{"compound": "sodium manganese trichloride", "space_group": "Pnma", "method": "r2SCAN", "computed minimum direct band gap [eV]": 3.74}
{"compound": "CoCrN2", "space_group": "I-42d", "method": "r2SCANh", "largest atom-resolved magnetic moment [Bohr magnetons]": 2.31, "μ0M [T]": 0.27}
{"compound": "BaTaSe3", "space_group": "P63/mmc", "method": "r2SCAN+rVV10", "atomic volume [Å3/atom]": 26.1}
{"compound": "LiMnPdSn", "space_group": "F-43m", "method": "r2SCAN", "atomic volume [Å3/atom]": 16.0}